{"compound": "C1 Zr1", "space_group": "No. 225", "system": "under [100] uniaxial tensile stress", "method": "DFT (r2SCAN)", "lateral strain ε_lat parallel to [010] at 1% axial extension [%]": -0.2, "lateral strain ε_lat parallel to [010] at 2.5% axial extension [%]": -0.5, "lateral strain ε_lat parallel to [010] at 5% axial extension [%]": -0.9, "lateral strain ε_lat parallel to [010] at 7.5% axial extension [%]": -1.2}
{"compound": "Mo", "space_group": "Im-3m", "system": "ordered alloy with Sc on 1 of 16 Mo sites, neutral Mo15Sc cell of symmetry Pm-3m, in tension along [100], other stresses relaxed", "method": "DFT (r2SCAN)", "lateral strain ε_lat normal to the plane containing the load axis and [010] at 1% longitudinal tensile strain [%]": -0.2, "lateral strain ε_lat normal to the plane containing the load axis and [010] at 2.5% longitudinal tensile strain [%]": -0.6, "lateral strain ε_lat normal to the plane containing the load axis and [010] at 5% longitudinal tensile strain [%]": -1.2, "lateral strain ε_lat normal to the plane containing the load axis and [010] at 7.5% longitudinal tensile strain [%]": -1.8, "lateral strain ε_lat normal to the plane containing the load axis and [010] at 10% longitudinal tensile strain [%]": -2.5, "lateral strain ε_lat normal to the plane containing the load axis and [010] at 12.5% longitudinal tensile strain [%]": -3.2}
{"compound": "Te1 Zn1", "space_group": "No. 216", "system": "under [111] uniaxial tensile stress", "method": "DFT (r2SCAN)", "lateral strain ε_lat parallel to [1-10] at 13.5% axial extension [%]": -1.7, "lateral strain ε_lat parallel to [1-10] at 15% axial extension [%]": -1.7, "lateral strain ε_lat parallel to [1-10] at 17.5% axial extension [%]": -1.3}
{"compound": "Al2 Mg1 O4", "space_group": "No. 227", "system": "spinel, uniaxial-stress tension along [110]", "method": "DFT (r2SCAN)", "lateral strain ε_lat parallel to [001] at 15% axial extension [%]": -11.6}
{"compound": "Al1 N1 Ti2", "space_group": "No. 194", "system": "MAX phase, uniaxial tension along [10-10], all other stress components relaxed", "method": "DFT (r2SCAN)", "lateral strain ε_lat normal to the plane containing the load axis and [-12-10] at 1% longitudinal tensile strain [%]": -0.3, "lateral strain ε_lat normal to the plane containing the load axis and [-12-10] at 2.5% longitudinal tensile strain [%]": -0.6, "lateral strain ε_lat normal to the plane containing the load axis and [-12-10] at 5% longitudinal tensile strain [%]": -1.3, "lateral strain ε_lat normal to the plane containing the load axis and [-12-10] at 7.5% longitudinal tensile strain [%]": -1.9, "lateral strain ε_lat normal to the plane containing the load axis and [-12-10] at 10% longitudinal tensile strain [%]": -2.6, "lateral strain ε_lat normal to the plane containing the load axis and [-12-10] at 12.5% longitudinal tensile strain [%]": -3.3}
{"compound": "W", "space_group": "No. 229", "system": "ordered alloy with Ir substituting for 1 of 16 W atoms, neutral W₁₅Ir supercell, space group Pm-3m, uniaxial tension along [100], transverse stresses relaxed", "method": "DFT (r2SCAN)", "lateral strain ε_lat parallel to [010] at 15% axial extension [%]": -4.9}
{"compound": "Hf1 Si2", "space_group": "No. 63", "system": "C49 structure with c < a < b, stretched along [010], all other stresses fully relaxed", "method": "DFT (r2SCAN)", "lateral strain ε_lat parallel to [100] at 30% axial extension [%]": -8.1}